DFT results

Crystal & Case & Method & Remark & Permeation activation energy EP per atom with respect to Br2 gas [eV] \\
\hline
added bromine atom in amorphous TaN & in one cell, at the highest saddle of the easiest endless path, with nearby atoms Ta 2.44, Ta 2.52, Ta 2.57, N 2.63, N 2.63, N 2.67, N 2.73, N 2.74, Ta 2.93, Ta 3.04 Å away, without zero-point energy & PBEsol on rescaled r2SCAN geometries & not checked against measurements; for H in metallic glasses such barriers are mostly above the measured ones; a learned potential made the glass & 4.74 \\